Q: What does AM05 give for Ba2Co3O5 [Immm]?
A: The net magnetic moment μ is 0.73 μB per atom.

Q: What does GGA-PBEsol give for Fe2AgSe2 [#139]?
A: The net magnetic moment μ is 0.77 μB per atom.

Q: What does GGA-PBEsol give for AgCuNiSn [#47] (with the lattice vectors of AgCuPdSn)?
A: The net magnetic moment μ is 0.00 μB per atom.

Q: What does LDA+U give for MgCu2ZnO4 [Pmm2]?
A: The net magnetic moment μ is 0.11 μB per atom.